First-principles data

| formula | symmetry | method | result |
|---|---|---|---|
| Y3Au4Zn2 | Amm2 | r2SCAN | average interband ε₂ between 800 and 2500 nm 36 |
| NiAu6Zn2 | C2/m | r2SCAN | product of resistivity and electron mean free path along the least favourable axis 20.6 ×10⁻¹⁶ Ω m² |